First-principles data

Within r2SCAN+rVV10, monoclinic P21/c Hf₀.₅Zr₀.₅O₂ with 6.25% cation-site La doping and 1.56% of O sites vacant for charge compensation (film constrained in plane to the (001) net of the polar phase, biaxially strained by 0%, own lowest-energy orientation, alloy modeled by one Hf₁₅Zr₁₅La₂O₆₃ SQS) is found to have an average QTAIM atomic charge of La of 2.13 e, an average QTAIM atomic charge of Hf of 2.72 e, an average QTAIM atomic charge of Zr of 2.68 e and an average QTAIM atomic charge of O of -1.35 e.
Within r2SCAN+rVV10, La/Nb-codoped HfO₂ in the antipolar Pbca phase, 12.5 cation% La and 12.5 cation% Nb (fully relaxed, single Hf₂₄La₄Nb₄O₆₄ SQS) is found to have an average QTAIM atomic charge of La of 2.14 e, an average QTAIM atomic charge of Hf of 2.73 e, an average QTAIM atomic charge of Nb of 2.86 e and an average QTAIM atomic charge of O of -1.33 e.
La-Ta co-doped m-ZrO₂ (P21/c), 6.25 cat% La and 6.25 cat% Ta (film constrained in plane to the (001) net of the polar phase, biaxially strained by -2%, own lowest-energy orientation, alloy modeled by one Zr₂₈La₂Ta₂O₆₄ SQS) was studied in r2SCAN+rVV10, where its average QTAIM atomic charge of La equals 2.13 e, its average QTAIM atomic charge of Zr equals 2.68 e, its average QTAIM atomic charge of Ta equals 3.03 e and its average QTAIM atomic charge of O equals -1.33 e.